According to r2SCAN+rVV10, the reaction MoCl5 → MoCl4* + Cl* at a full inhibitor layer of butylamine (bound by BuNH2 → C4H10N* + ½ H2; 5.9 per nm²), less one molecule per cell, on clean molybdenum (110) surface (1.54 nm² surface unit cell) has a Bader charge of the reacting Cl atom at the transition state of -0.66 e.
At the r2SCAN+rVV10 level, the reaction WCl5 → WCl4* + Cl* at a full inhibitor layer of acetylacetone (enol) (bound by Hacac → C5H7O2* + ½ H2; 2.7 per nm²), less one molecule per cell, on clean tungsten (110) surface (1.48 nm² surface unit cell) shows a Bader charge of the reacting Cl atom at the transition state of -0.62 e.